Relaxed structures from a DFT study of interstitial O near the interface of Al2O3 on GaN(0001)

They can include metastable forms and reference structures, such as a clean host or a free molecule. Learned potentials proposed many of the starting structures, and made any amorphous part.

A periodic cell (Al52Ga75H4N75O80), relaxed in r2SCAN:
286
Lattice="11.4785 0 0 -0.4415 11.47 0 -0.3313 -0.3754 23.6772" pbc="T T T"
N 7.859 5.497 0.031
N 0.794 10.087 0.026
N 8.738 2.459 0.101
N 2.53 4.007 0.06
N 10.951 4.785 0.102
N 6.961 8.551 0.14
N 6.54 0.173 0.214
N 0.335 1.69 0.172
N 4.753 6.262 0.16
N 1.686 7.06 0.235
N 3.908 9.365 0.18
N 10.043 7.832 0.286
N 9.152 10.89 0.276
Ga 5.164 1.484 0.659
Ga 2.159 2.199 0.678
Ga 7.354 3.738 0.668
Ga 4.311 4.468 0.742
Ga 2.547 10.627 0.728
Ga 8.297 0.736 0.838
Ga 10.473 3.012 0.752
Ga 1.222 5.237 0.776
Ga 9.576 5.997 0.786
Ga 6.556 6.749 0.768
Ga 3.486 7.57 0.797
Ga 0.344 8.354 0.816
Ga 5.673 9.83 0.812
Ga 10.965 11.34 0.779
Ga 8.679 9.084 0.868
N 5.193 1.446 2.645
N 2.115 2.209 2.645
N 10.5 2.978 2.703
N 7.396 3.73 2.666
N 4.309 4.491 2.705
N 1.227 5.254 2.716
N 9.61 6.006 2.731
N 6.533 6.788 2.726
N 3.447 7.559 2.728
N 5.656 9.858 2.746
N 2.547 10.625 2.691
N 10.952 11.38 2.721
N 8.284 0.698 2.762
N 0.356 8.326 2.751
N 8.716 9.093 2.783
Ga 3.437 0.95 3.307
Ga 0.357 1.711 3.326
Ga 5.642 3.217 3.325
Ga 2.55 3.978 3.349
Ga 10.044 7.797 3.345
Ga 3.88 9.35 3.34
Ga 6.507 0.187 3.359
Ga 8.728 2.487 3.36
Ga 10.944 4.752 3.375
Ga 7.842 5.498 3.354
Ga 4.766 6.273 3.352
Ga 1.687 7.03 3.35
Ga 6.957 8.569 3.399
Ga 0.798 10.116 3.368
Ga 9.17 10.884 3.366
N 6.516 0.18 5.31
N 3.434 0.96 5.259
N 0.354 1.716 5.279
N 8.745 2.468 5.318
N 5.647 3.227 5.287
N 2.543 3.982 5.31
N 10.947 4.754 5.331
N 7.849 5.513 5.306
N 4.761 6.291 5.307
N 1.69 7.015 5.283
N 10.033 7.794 5.281
N 6.97 8.586 5.342
N 3.885 9.341 5.285
N 0.787 10.109 5.319
N 9.168 10.877 5.309
Ga 11.364 -0.052 5.901
Ga 5.19 1.452 5.941
Ga 7.41 3.736 5.946
Ga 4.316 4.501 5.923
Ga 6.532 6.793 5.947
Ga 3.429 7.566 5.946
Ga 0.334 8.263 5.851
Ga 2.591 10.644 5.877
Ga 8.287 0.68 5.954
Ga 2.109 2.202 5.961
Ga 10.512 2.97 5.971
Ga 1.231 5.259 5.987
Ga 9.61 6.023 5.96
Ga 8.752 9.087 5.961
Ga 5.638 9.864 5.957
N 0.327 8.237 7.752
N 2.586 10.659 7.811
N -0.105 -0.05 7.855
N 8.3 0.662 7.909
N 5.179 1.452 7.89
N 2.101 2.197 7.929
N 10.525 2.952 7.935
N 7.42 3.737 7.895
N 4.314 4.514 7.868
N 9.609 6.021 7.913
N 6.542 6.812 7.892
N 3.413 7.582 7.903
N 8.781 9.089 7.917
N 5.63 9.873 7.906
N 1.224 5.264 7.962
Ga 0.784 10.09 8.135
Ga 6.516 0.197 8.543
Ga 8.742 2.448 8.533
Ga 5.639 3.237 8.496
Ga 2.572 3.979 8.544
Ga 4.763 6.308 8.488
Ga 6.989 8.614 8.509
Ga 3.841 9.375 8.543
Ga 3.425 0.925 8.576
Ga 0.355 1.669 8.624
Ga 10.911 4.751 8.576
Ga 7.848 5.527 8.553
Ga 1.65 7.089 8.59
Ga 10.104 7.795 8.575
Ga 9.212 10.875 8.571
O 0.859 9.44 9.81
N 5.64 3.252 10.421
N 4.787 6.322 10.413
N 7.014 8.661 10.444
N 6.5 0.24 10.492
N 3.407 0.903 10.544
N 8.744 2.442 10.473
N 2.612 3.948 10.512
N 7.817 5.522 10.518
N 3.855 9.383 10.493
N 9.253 10.88 10.526
N 0.351 1.623 10.633
N 10.881 4.73 10.556
N 1.698 6.983 10.596
N 10.088 7.73 10.55
Ga 7.398 3.71 11.049
Ga 1.235 5.179 11.023
Ga 5.654 9.911 11.048
Ga 10.475 2.922 11.139
Ga 4.386 4.553 11.065
Ga 6.523 6.866 11.07
Ga 3.484 7.583 11.09
Ga 8.806 9.099 11.095
N 0.836 10.002 11.148
Ga 8.29 0.66 11.167
Ga 5.165 1.519 11.156
Ga 2.133 2.193 11.223
Ga 9.533 6.001 11.274
Ga 2.631 10.631 11.349
Ga -0.109 -0.152 11.432
Ga 0.327 8.123 11.386
H 8.335 0.601 12.702
O 6.623 7.386 12.835
O 4.835 1.922 12.93
O 7.327 3.368 12.875
O 4.779 4.767 12.912
O 1.091 5.013 12.858
O 3.91 7.506 12.891
O 9.117 8.982 12.935
O 5.376 9.982 12.873
O 1.834 2.433 13.07
O 10.389 2.982 13.084
O 9.05 6.13 13.141
O -0.298 10.823 13.249
O 2.62 10.89 13.216
O 0.211 7.821 13.286
Al 5.609 3.299 13.741
Al 8.182 7.686 13.672
Al 0.491 3.577 13.803
Al 5.335 8.361 13.807
Al 8.724 2.892 13.895
Al 4.047 6.059 13.914
Al 0.844 6.342 13.996
Al 4.249 10.867 13.959
Al 10.588 9.234 14.131
Al 1.157 11.19 14.408
Al 2.814 2.428 14.577
O 8.647 1.318 14.762
O -0.304 5.208 14.846
O 2.457 6.176 14.765
Al 9.336 5.726 14.922
O 6.986 8.615 14.862
O 5.515 0.489 15.038
O 4.12 3.598 15.007
O 4.315 9.404 14.989
O 5.107 6.84 15.06
O 9.624 7.619 15.125
O 6.648 2.977 15.23
O 8.968 4.009 15.194
O 0.427 0.808 15.28
O 3.001 0.808 15.323
O 0.727 9.646 15.276
O 9.443 10.248 15.283
Al 10.151 0.512 15.4
O 1.338 3.179 15.378
Al 7.016 1.18 15.608
O 7.54 5.936 15.68
Al 7.95 9.642 15.972
Al 6.51 7.313 16.136
Al 7.454 4.22 16.298
Al 4.476 0.865 16.526
Al 2.446 6.506 16.504
Al -0.142 5.084 16.645
O 7.222 11.091 16.574
Al 0.614 2.009 16.685
Al 4.338 3.972 16.738
Al 4.091 9.167 16.675
O 0.754 6.545 16.836
O 10.292 1.493 16.861
O 2.612 8.224 16.854
Al 0.981 9.071 16.912
O 9.745 5.826 16.992
Al 9.609 7.61 17.031
O 7.96 8.273 17.111
O 6.137 1.46 17.224
O 3.805 2.393 17.319
O 5.915 4.531 17.377
O 3.219 5.223 17.426
O 5.333 8.047 17.357
O 0.033 3.595 17.54
O 10.768 8.887 17.454
O 3.98 10.761 17.469
O 8.486 3.832 17.789
Al 7.116 0.368 18.092
Al 9.501 2.456 18.064
O 1.485 1.429 18.18
O 1.556 9.855 18.485
Al 9.058 5.367 18.715
O 8.463 1.178 18.787
Al 3.3 2.332 19.009
O 9.69 7.227 19.031
Al 5.071 7.675 19.07
Al 10.263 9.3 19.13
Al 1.525 -0.02 19.22
Al 5.89 4.641 19.206
O 5.895 10.787 19.263
O -0.638 11.02 19.311
Al 0.308 3.459 19.395
O 2.138 3.692 19.385
Al 2.919 5.333 19.378
O 4.642 6.011 19.428
O 1.657 6.648 19.444
O 3.745 8.809 19.43
O 8.675 10.123 19.356
Al 4.083 10.65 19.367
O 10.533 2.205 19.512
O 10.694 4.957 19.49
O 3.394 0.601 19.605
Al 9.853 0.496 19.684
O 4.817 3.272 19.685
O 7.528 5.217 19.713
Al 1.941 8.449 19.657
Al -0.203 6.671 19.835
O 6.501 8.088 19.938
Al 7.108 9.683 19.865
O 0.113 8.509 20.092
O 1.576 -0.282 21.14
O 6.727 2.074 21.342
O 0.528 3.604 21.314
O 3.033 5.156 21.306
O 3.975 10.62 21.326
O 9.321 0.628 21.415
O 3.399 2.286 21.537
O 5.803 4.772 21.532
O 2.04 8.646 21.474
Al 5.242 2.938 21.557
O 8.951 3.856 21.575
O 10.792 6.326 21.572
O 7.234 9.757 21.634
Al 3.164 0.456 21.672
Al 7.597 5.132 21.653
O 8.021 6.919 21.726
O 4.829 7.641 21.738
O 10.017 9.264 21.735
Al 2.232 3.648 21.846
Al 0.472 9.588 21.762
Al 8.343 2.131 21.892
Al 10.601 4.518 21.893
Al 6.63 8.066 21.884
Al 4.477 5.897 21.978
Al 3.666 9.001 22.006
Al 9.626 7.528 22.14
Al 8.756 10.477 22.138
H -0.021 1.296 22.828
H 6.245 -0.232 22.87
H 1.35 6.712 22.892
N 3.094 0.512 23.64
N 5.259 2.866 23.64

A periodic cell (Al52Ga75H4N75O80), relaxed in r2SCAN:
286
Lattice="11.4785 0 0 -0.4415 11.47 0 -0.3313 -0.3754 23.6772" pbc="T T T"
N 7.86 5.513 0.039
N 0.798 10.104 0.037
N 8.74 2.474 0.108
N 2.526 4.022 0.073
N 10.951 4.804 0.119
N 6.54 0.189 0.226
N 0.336 1.708 0.188
N 4.748 6.28 0.172
N 1.683 7.082 0.248
N 6.964 8.567 0.152
N 3.906 9.377 0.189
N 10.046 7.848 0.288
N 9.157 10.905 0.283
Ga 5.16 1.503 0.669
Ga 2.16 2.214 0.694
Ga 7.352 3.756 0.672
Ga 4.31 4.484 0.749
Ga 2.548 10.644 0.743
Ga 8.299 0.75 0.844
Ga 10.473 3.031 0.765
Ga 1.224 5.262 0.79
Ga 9.574 6.022 0.799
Ga 6.554 6.766 0.775
Ga 3.481 7.588 0.818
Ga 0.341 8.377 0.832
Ga 5.67 9.846 0.821
Ga 10.968 11.358 0.792
Ga 8.685 9.1 0.882
N 5.183 1.478 2.659
N 2.108 2.241 2.666
N 10.494 3.012 2.717
N 7.389 3.767 2.672
N 4.301 4.526 2.712
N 1.221 5.303 2.734
N 6.524 6.821 2.735
N 2.537 10.656 2.708
N 10.949 11.411 2.736
N 8.281 0.727 2.771
N 9.604 6.053 2.75
N 3.431 7.596 2.755
N 0.348 8.367 2.767
N 8.717 9.124 2.805
N 5.645 9.889 2.758
Ga 3.429 0.975 3.329
Ga 0.347 1.739 3.346
Ga 5.634 3.253 3.328
Ga 6.501 0.22 3.362
Ga 8.717 2.522 3.361
Ga 2.541 4.019 3.353
Ga 10.936 4.793 3.38
Ga 7.834 5.536 3.363
Ga 4.756 6.309 3.361
Ga 1.666 7.081 3.391
Ga 10.052 7.839 3.388
Ga 6.95 8.603 3.405
Ga 3.867 9.39 3.367
Ga 0.79 10.149 3.396
Ga 9.17 10.92 3.388
N 6.505 0.228 5.312
N 3.418 0.991 5.287
N 0.335 1.755 5.304
N 8.722 2.521 5.316
N 5.631 3.276 5.289
N 2.527 4.047 5.312
N 10.932 4.814 5.334
N 7.838 5.569 5.317
N 4.746 6.343 5.316
N 1.65 7.096 5.34
N 10.052 7.86 5.338
N 6.955 8.636 5.348
N 3.861 9.401 5.319
N 0.774 10.158 5.344
N 9.166 10.93 5.337
Ga 5.179 1.5 5.941
Ga 2.1 2.262 5.946
Ga 4.304 4.552 5.925
Ga 2.546 10.684 5.947
Ga 11.37 -0.022 5.96
Ga 8.271 0.734 5.955
Ga 10.487 3.031 5.954
Ga 7.392 3.791 5.951
Ga 1.211 5.321 5.994
Ga 9.598 6.082 5.974
Ga 6.517 6.847 5.959
Ga 3.414 7.617 5.958
Ga 0.33 8.37 5.983
Ga 8.733 9.14 5.973
Ga 5.625 9.918 5.962
N -0.105 -0.007 7.918
N 8.267 0.733 7.909
N 5.165 1.514 7.888
N 2.096 2.28 7.899
N 10.483 3.05 7.905
N 7.393 3.804 7.901
N 4.301 4.574 7.868
N 9.59 6.102 7.927
N 6.519 6.877 7.906
N 3.393 7.636 7.91
N 0.326 8.392 7.947
N 8.748 9.149 7.921
N 5.617 9.939 7.911
N 2.538 10.699 7.896
N 1.197 5.346 7.973
Ga 0.33 1.785 8.54
Ga 8.718 2.518 8.528
Ga 5.617 3.295 8.508
Ga 2.555 4.059 8.536
Ga 4.74 6.365 8.491
Ga 6.966 8.679 8.533
Ga 3.849 9.419 8.541
Ga 0.781 10.182 8.49
Ga 6.488 0.261 8.563
Ga 3.41 1.005 8.556
Ga 10.885 4.832 8.588
Ga 7.827 5.591 8.562
Ga 1.644 7.144 8.623
Ga 10.05 7.867 8.619
Ga 9.164 10.937 8.558
N 5.609 3.307 10.44
N 4.734 6.39 10.411
O 0.828 10.223 10.407
N 6.449 0.306 10.519
N 3.373 1.001 10.511
N 0.331 1.824 10.485
N 8.722 2.518 10.465
N 2.582 4.071 10.491
N 7.793 5.594 10.524
N 6.974 8.731 10.467
N 3.814 9.435 10.481
N 9.202 10.946 10.497
N 10.853 4.846 10.57
N 1.633 7.159 10.627
N 10.053 7.841 10.568
Ga 1.2 5.301 11.049
Ga 6.473 6.927 11.042
Ga 2.096 2.298 11.148
Ga 10.447 3.035 11.122
Ga 7.374 3.777 11.058
Ga 4.36 4.622 11.071
Ga 3.45 7.654 11.13
Ga 5.607 9.972 11.088
Ga -0.121 0.079 11.165
Ga 8.257 0.733 11.164
Ga 5.108 1.584 11.184
Ga 8.762 9.182 11.167
Ga 2.544 10.707 11.197
Ga 9.51 6.099 11.303
Ga 0.245 8.29 11.47
H 8.281 0.65 12.694
O 6.463 7.33 12.83
O -0.143 9.701 12.752
O 7.311 3.338 12.867
O 4.79 4.787 12.909
O 1.172 4.883 12.854
O 3.818 7.503 12.931
O 5.327 9.981 12.902
N -0.145 11.192 12.92
O 4.69 1.994 12.98
O 1.846 2.354 12.99
O 8.942 8.845 12.977
O 10.405 2.959 13.059
O 2.601 10.736 13.052
O 8.951 6.065 13.159
O 0.083 7.463 13.241
Al 7.999 7.556 13.657
Al 5.626 3.322 13.758
Al 0.552 3.448 13.788
Al 5.248 8.374 13.831
Al 8.739 2.849 13.878
Al 4.038 6.044 13.932
Al 0.878 6.161 14.015
Al 4.149 10.882 13.981
Al 10.531 8.881 14.165
Al 1.184 11.106 14.292
Al 2.984 2.323 14.382
O 8.715 1.266 14.728
O 2.466 6.092 14.806
O -0.281 5.072 14.864
Al 9.35 5.678 14.92
O 6.944 8.562 14.869
O 5.613 0.438 14.985
O 4.162 3.586 14.99
O 4.242 9.406 15.007
O 3.176 0.656 15.12
O 5.065 6.837 15.095
O 6.682 2.927 15.215
O 8.962 3.969 15.18
O 9.681 7.53 15.17
O 0.74 9.539 15.189
O 9.49 10.158 15.194
Al 10.244 0.422 15.323
O 0.54 0.645 15.343
O 1.456 3.017 15.312
Al 7.095 1.124 15.573
O 7.522 5.909 15.643
Al 7.991 9.583 15.918
Al 6.495 7.282 16.153
Al 7.465 4.178 16.286
Al 4.574 0.815 16.484
Al 2.435 6.459 16.535
O 7.293 11.036 16.547
Al 0.687 1.944 16.642
Al 4.339 3.932 16.72
Al -0.155 5.029 16.66
Al 4.077 9.135 16.694
O 10.348 1.455 16.779
O 0.743 6.477 16.863
O 2.6 8.182 16.876
Al 0.985 9.073 16.866
O 9.727 5.764 16.985
Al 9.629 7.555 17.072
O 7.98 8.231 17.087
O 6.204 1.406 17.191
O 3.845 2.32 17.265
O 5.923 4.496 17.358
O 3.228 5.172 17.44
O 5.337 8.035 17.375
O 10.78 8.87 17.436
O 0.075 3.531 17.511
O 4.007 10.744 17.469
O 8.503 3.771 17.78
Al 9.563 2.407 17.997
Al 7.178 0.311 18.059
O 1.554 1.404 18.168
O 1.562 9.843 18.462
O 8.518 1.137 18.74
Al 9.064 5.305 18.707
Al 3.281 2.287 18.944
O 9.705 7.186 19.003
Al 5.078 7.666 19.087
Al 10.299 9.309 19.106
Al 1.556 -0.04 19.217
Al 5.891 4.619 19.185
O 5.932 10.77 19.254
O -0.611 11.021 19.301
Al 0.324 3.441 19.385
O 2.147 3.659 19.385
Al 2.938 5.3 19.384
O 4.655 5.998 19.425
O 1.678 6.629 19.449
O 3.754 8.809 19.434
O 8.706 10.098 19.366
Al 4.118 10.647 19.372
O 10.565 2.182 19.482
O 10.72 4.932 19.454
O 3.421 0.586 19.617
Al 1.948 8.436 19.643
Al 9.878 0.49 19.686
O 4.803 3.261 19.663
O 7.532 5.188 19.703
Al -0.19 6.649 19.816
Al 7.136 9.664 19.869
O 6.51 8.078 19.951
O 0.118 8.491 20.077
O 1.593 -0.288 21.139
O 6.729 2.081 21.345
O 0.53 3.599 21.32
O 3.045 5.14 21.309
O 3.997 10.617 21.339
O 9.329 0.631 21.413
Al 5.236 2.939 21.546
O 5.804 4.769 21.539
O 2.043 8.643 21.469
O 3.413 2.283 21.564
O 8.961 3.857 21.578
Al 7.599 5.131 21.649
O 10.788 6.314 21.556
O 7.254 9.752 21.638
Al 3.18 0.456 21.676
O 8.028 6.918 21.727
O 4.833 7.641 21.745
O 10.04 9.266 21.747
Al 0.483 9.589 21.769
Al 8.345 2.135 21.897
Al 2.236 3.638 21.855
Al 10.609 4.515 21.911
Al 6.636 8.067 21.895
Al 4.479 5.895 21.988
Al 3.667 9.001 22.012
Al 9.636 7.527 22.138
Al 8.773 10.479 22.144
H -0.018 1.316 22.843
H 6.24 -0.215 22.882
H 1.352 6.737 22.905
N 3.094 0.524 23.653
N 5.26 2.882 23.65

A periodic cell (Al52Ga75H4N75O80), relaxed in r2SCAN:
286
Lattice="11.4785 0 0 -0.4415 11.47 0 -0.3313 -0.3754 23.6772" pbc="T T T"
N 7.864 5.502 0.035
N 0.796 10.091 0.03
N 8.743 2.461 0.102
N 2.528 4.011 0.073
N 10.955 4.791 0.12
N 6.966 8.556 0.145
N 6.542 0.176 0.22
N 0.338 1.692 0.181
N 4.75 6.268 0.163
N 1.686 7.066 0.246
N 3.907 9.367 0.184
N 10.048 7.836 0.288
N 9.157 10.891 0.28
Ga 5.163 1.487 0.663
Ga 2.161 2.199 0.691
Ga 7.358 3.742 0.668
Ga 4.314 4.473 0.746
Ga 2.547 10.631 0.737
Ga 8.302 0.737 0.841
Ga 10.477 3.014 0.761
Ga 1.227 5.248 0.796
Ga 9.578 6.009 0.801
Ga 6.557 6.754 0.768
Ga 3.483 7.576 0.813
Ga 0.345 8.361 0.829
Ga 5.673 9.832 0.818
Ga 10.969 11.341 0.789
Ga 8.687 9.086 0.881
N 5.192 1.451 2.651
N 2.116 2.211 2.659
N 10.505 2.982 2.71
N 7.4 3.738 2.666
N 4.311 4.498 2.706
N 1.231 5.272 2.738
N 9.616 6.024 2.75
N 6.533 6.795 2.727
N 3.44 7.568 2.749
N 2.545 10.629 2.701
N 10.959 11.382 2.732
N 8.291 0.7 2.767
N 0.359 8.337 2.763
N 8.729 9.096 2.802
N 5.655 9.862 2.753
Ga 3.438 0.947 3.326
Ga 0.358 1.709 3.344
Ga 5.645 3.224 3.324
Ga 6.512 0.193 3.357
Ga 8.731 2.493 3.36
Ga 2.553 3.984 3.353
Ga 10.945 4.757 3.38
Ga 7.844 5.507 3.356
Ga 4.766 6.28 3.354
Ga 1.677 7.051 3.391
Ga 10.065 7.811 3.389
Ga 6.962 8.575 3.4
Ga 3.876 9.361 3.36
Ga 0.8 10.119 3.396
Ga 9.181 10.892 3.386
N 6.523 0.19 5.305
N 3.433 0.951 5.282
N 0.353 1.71 5.298
N 8.745 2.478 5.316
N 5.649 3.236 5.283
N 2.546 3.991 5.31
N 10.946 4.759 5.332
N 7.854 5.527 5.307
N 4.763 6.299 5.307
N 1.668 7.048 5.34
N 10.073 7.817 5.341
N 6.977 8.595 5.342
N 3.878 9.358 5.309
N 0.79 10.115 5.342
N 9.185 10.889 5.331
Ga 5.194 1.459 5.936
Ga 7.412 3.747 5.942
Ga 4.32 4.508 5.921
Ga 6.534 6.804 5.946
Ga 5.643 9.877 5.949
Ga 2.564 10.642 5.944
Ga 11.388 -0.062 5.965
Ga 8.293 0.69 5.952
Ga 2.11 2.207 5.962
Ga 10.512 2.974 5.969
Ga 1.229 5.262 5.982
Ga 9.616 6.033 5.962
Ga 3.435 7.574 5.951
Ga 0.355 8.328 5.99
Ga 8.755 9.102 5.971
N -0.085 -0.057 7.91
N 8.299 0.68 7.904
N 5.189 1.465 7.879
N 2.103 2.201 7.922
N 10.516 2.969 7.929
N 7.42 3.752 7.889
N 4.317 4.522 7.865
N 1.219 5.252 7.95
N 9.613 6.035 7.914
N 6.543 6.826 7.891
N 3.422 7.58 7.902
N 8.781 9.102 7.925
N 5.646 9.889 7.893
N 2.564 10.647 7.879
N 0.366 8.325 7.961
Ga 6.518 0.213 8.542
Ga 8.738 2.463 8.53
Ga 5.642 3.247 8.494
Ga 2.581 3.973 8.536
Ga 7.843 5.538 8.546
Ga 4.769 6.312 8.491
Ga 6.989 8.627 8.51
Ga 3.873 9.375 8.524
Ga 0.801 10.135 8.52
Ga 3.441 0.942 8.572
Ga 0.35 1.695 8.62
Ga 10.905 4.758 8.575
Ga 1.681 7.037 8.589
Ga 10.077 7.799 8.584
Ga 9.203 10.897 8.573
N 5.648 3.283 10.417
N 4.77 6.343 10.413
N 7.012 8.674 10.443
N 0.832 10.467 10.414
N 6.497 0.26 10.489
N 3.472 0.982 10.521
N 8.73 2.466 10.469
N 2.633 3.925 10.498
N 7.791 5.539 10.508
N 10.044 7.731 10.543
N 3.883 9.389 10.458
N 9.205 10.908 10.525
N 0.335 1.714 10.617
N 10.861 4.758 10.558
N 1.714 6.876 10.559
Ga 7.39 3.731 11.049
Ga 1.242 5.098 11.017
Ga 5.657 9.929 11.044
Ga 10.451 2.956 11.139
Ga 4.385 4.572 11.062
Ga 6.5 6.887 11.065
Ga 3.452 7.611 11.086
Ga 8.789 9.129 11.1
Ga 8.27 0.686 11.17
Ga 5.189 1.559 11.162
Ga 2.142 2.185 11.207
Ga 2.664 10.691 11.228
Ga -0.125 -0.084 11.326
Ga 9.485 5.99 11.277
O 1.209 9.359 11.317
Ga 0.261 7.834 11.391
H 8.31 0.643 12.705
O 6.594 7.397 12.831
O 4.834 1.934 12.942
O 7.319 3.384 12.875
O 4.774 4.779 12.912
O 1.096 4.959 12.858
O 3.881 7.52 12.883
O 9.1 8.954 12.924
O 5.353 10.004 12.865
O 1.837 2.397 13.057
O 10.377 2.973 13.082
O 9.016 6.113 13.137
O -0.27 10.749 13.087
O 2.601 10.94 13.107
O 0.168 7.715 13.278
Al 5.607 3.314 13.747
Al 8.153 7.673 13.672
Al 0.495 3.521 13.799
Al 5.304 8.389 13.798
Al 8.712 2.891 13.891
Al 4.04 6.074 13.904
Al 4.202 10.907 13.933
Al 0.842 6.273 14.012
Al 10.583 9.213 14.072
Al 1.137 11.173 14.287
Al 2.842 2.4 14.548
O 8.641 1.321 14.758
O -0.317 5.163 14.847
O 2.455 6.153 14.767
Al 9.323 5.718 14.92
O 6.967 8.624 14.855
O 5.524 0.479 15.029
O 4.123 3.59 15
O 4.262 9.429 14.963
O 5.087 6.865 15.052
O 9.605 7.604 15.112
O 0.404 0.796 15.168
O 6.645 2.974 15.231
O 8.956 4.002 15.194
O 0.709 9.644 15.206
O 9.442 10.238 15.224
O 3.02 0.767 15.276
Al 10.136 0.498 15.37
O 1.359 3.14 15.37
Al 7.015 1.176 15.604
O 7.517 5.931 15.671
Al 7.956 9.639 15.95
Al 6.498 7.319 16.126
Al 7.451 4.212 16.302
Al 4.484 0.847 16.514
Al 2.433 6.49 16.506
Al 0.625 1.964 16.641
Al -0.169 5.048 16.644
O 7.247 11.092 16.566
Al 4.341 3.963 16.73
Al 4.07 9.164 16.652
O 10.321 1.431 16.849
O 0.747 6.486 16.846
O 2.582 8.221 16.822
Al 0.975 9.111 16.867
O 9.726 5.818 16.974
Al 9.606 7.604 17.018
O 7.958 8.274 17.095
O 6.141 1.444 17.221
O 3.812 2.378 17.302
O 5.318 8.052 17.345
O 5.916 4.52 17.378
O 3.229 5.217 17.423
O 10.77 8.89 17.421
O -0.015 3.542 17.52
O 3.976 10.751 17.463
O 8.499 3.813 17.784
Al 9.558 2.453 18.034
Al 7.141 0.368 18.087
O 1.501 1.39 18.124
O 1.551 9.856 18.46
Al 9.056 5.356 18.702
O 8.489 1.185 18.767
Al 3.308 2.327 18.991
O 9.694 7.229 19.006
Al 5.067 7.679 19.062
Al 10.267 9.297 19.106
Al 1.528 -0.024 19.203
Al 5.889 4.641 19.205
O 8.679 10.118 19.348
O 5.903 10.791 19.256
O -0.634 11.014 19.303
Al 0.307 3.464 19.392
O 2.132 3.679 19.356
Al 2.922 5.324 19.373
O 4.644 6.014 19.426
O 1.665 6.645 19.44
O 3.739 8.812 19.42
Al 4.09 10.652 19.36
O 10.559 2.193 19.512
O 10.706 4.961 19.45
O 3.395 0.603 19.601
Al 1.936 8.449 19.642
Al 9.86 0.495 19.679
O 4.81 3.274 19.682
O 7.532 5.212 19.708
Al -0.201 6.669 19.817
O 6.495 8.091 19.934
Al 7.112 9.682 19.861
O 0.112 8.506 20.075
O 1.578 -0.282 21.132
O 6.732 2.086 21.341
O 0.532 3.623 21.313
O 3.037 5.145 21.301
O 3.976 10.62 21.323
O 9.321 0.626 21.412
O 3.398 2.288 21.544
O 5.805 4.776 21.532
O 2.036 8.647 21.466
Al 5.241 2.942 21.558
O 8.962 3.86 21.577
O 10.785 6.321 21.558
O 7.241 9.757 21.631
Al 3.163 0.457 21.671
Al 7.602 5.134 21.651
O 8.022 6.923 21.724
O 4.828 7.645 21.741
O 10.025 9.263 21.738
Al 0.473 9.591 21.76
Al 8.349 2.133 21.892
Al 2.232 3.648 21.862
Al 10.606 4.522 21.917
Al 6.63 8.069 21.886
Al 4.475 5.9 21.978
Al 3.661 9.003 22.008
Al 9.629 7.528 22.141
Al 8.762 10.476 22.14
H -0.016 1.295 22.837
H 6.246 -0.229 22.876
H 1.351 6.718 22.903
N 3.094 0.514 23.644
N 5.261 2.87 23.642
